Simulation summary

We ran HSE06 (relaxed in HSE06) on H_i defect in amorphous In-Ga oxide, cation ratio In:Ga = 3:1 (model 7 (180 atoms/cell), Fermi level at EC, reservoir ½H2) (remark: a learned potential made the glass; the activation energy is too high, to judge by measurements) and found that its E_form,min + E_mig (long-range), charge +1 is 0.00 eV.